DFT-HSE06 run on MoPt₂Ni (P4/mmm, No. 123) (remark: without LO-TO splitting) finished: highest phonon wavenumber at q = 0 (without LO–TO splitting) = 221 cm⁻¹
HSEsol+SOC run on MgHgBeS₃ (Imm2, No. 44), (001) biaxial strain, ε = -1.5% (remark: without LO-TO splitting) finished: highest phonon wavenumber at q = 0 (without LO–TO splitting) = 560 cm⁻¹
HSEsol run on trigonal BaSi2 (P-3m1) finished: density of electronic states g(E) within roughly 0.2 eV on either side of the Fermi level = 0.223 states/eV per atom, average Fermi velocity = 6.269 10⁵ m/s
MACE-MPA-0 (machine-learned potential) run on TiV (Pm-3m, No. 221) (remark: not the ground state; without LO-TO splitting) finished: highest phonon wavenumber at q = 0 (without LO–TO splitting) = 116 cm⁻¹
DFT-HSE06 run on RbNaZnSe₂ (I-4m2, No. 119) finished: calculated lowest direct bandgap = 2.362 eV
DFT-r2SCAN run on K₂PbI₄ (C2/m, No. 12) finished: highest zone-center phonon frequency of the computed cell = 116.1 cm⁻¹
DFT-HSE06 run on AlRh₂Ni (P4/mmm, No. 123) finished: calculated energy band gap = 0.00 eV
M06-SX run on Mg₃ZnS₃Se (P3m1, No. 156) finished: calculated lowest direct bandgap = 3.512 eV